Simulation summary

S substituting for Si at the Σ5 (310)[001] symmetric tilt grain boundary in fluorite CoSi2, 1.12 solute atoms/nm² by r²SCAN (remark: a lower structure may exist) → shortest sulfur-cobalt distance 2.16 angstrom, shortest sulfur-silicon distance 2.30 angstrom, net atomic charge of the S solute from Bader analysis -1.23 e, grain boundary expansion relative to the clean boundary, measured along the boundary normal -0.01 angstrom